Calculated properties

Q: What does r2SCAN+rVV10 give for a surface Si atom (bonded to 3 Si, and to C of the adsorbate; 0.2 Å below the adsorbate-free surface's top heavy atom) beside reacted SiMe3(OMe) (split into C3H9OSi (on Si) and CH3 (on Si)) on clean Si(100)-p(2×2) with buckled dimers (coverage 0.85 per nm²) (remark: other products may be lower)?
A: The shortest bond length Si-Si is 2.36 Å, the longest bond length Si-Si is 2.41 Å and the bond length Si-C (to the adsorbate) is 1.88 Å.